Simulation summary

[DFT (r2SCAN)] Y3CuSe6 (P21/m): mean electron mass = 0.15 electron masses
[r2SCAN+U] In₂UBr₂Cl₄ (No. 12): mean electron mass = 29.00 electron masses
[r2SCAN+U] NaTl₂UCl₆ (No. 12): mean electron mass = 0.62 electron masses
[DFT (r2SCAN)] Ce₂PoO₂ (No. 139): mean electron mass = 1.50 electron masses
[r2SCAN+U] WSb₃(PO₄)₆ (No. 146): mean electron mass = 2.60 electron masses
[r2SCAN+rVV10] C₁₂H₉AuCl₃N₃ (No. 2): mean electron mass = 1.30 electron masses
[r2SCAN+U+rVV10] KCaMoCl6 (P-31c): mean electron mass = 20.00 electron masses
[DFT (r2SCAN)] Gd₂O₂(CN₂) (No. 194): mean electron mass = 6.00 electron masses
[r2SCAN+rVV10] C10H16N6O6 (P21/c): mean electron mass = 15.00 electron masses
[r2SCAN+rVV10] Tl3Y3SnS8 (R-3m): mean electron mass = 0.44 electron masses
[DFT (r2SCAN)] Na₄Si₂S₅ (No. 2): mean electron mass = 0.76 electron masses
[DFT (r2SCAN)] SrAu2O2 (I41/amd): mean electron mass = 0.24 electron masses